r²SCAN run on InGaZnO4 (amorphous), O atom (bonded to 2 Ga and 1 Zn; to 2 Ga and 2 Zn without the defect; 2.24 Å from the defect) at an O vacancy (charge +2; the missing O was bonded to 2 Ga and 1 Zn; nearest metals Zn at 1.8 Å, Ga at 2.2 Å, Ga at 2.3 Å, Zn at 2.9 Å and Zn at 3.4 Å) (remark: not checked against measurements; a learned potential made the glass; without the cell's charged background, about 0.2 eV higher per unit of positive charge; with the core hole its sign may differ) finished: initial-state O 1s binding-energy shift (relative to its element's mean in the defect-free film) = 0.51 eV, initial-state O 1s binding-energy shift (relative to the same atom without the defect) = -0.10 eV